First-principles data

According to r2SCAN+rVV10, a surface W atom (bonded to 10 W, and to Si of the adsorbate; level with the adsorbate-free surface's top heavy atom) beside the adsorbed product of the step SiMe3(NMe2) → SiMe3* + NMe2* on clean W(110) (coverage 0.88 per nm²) (remark: the product may have lower forms) has a shortest W-W bond distance of 2.67 Å, a largest bonded W–W distance of 3.19 Å and a W–Si(ads) bond length of 2.62 Å.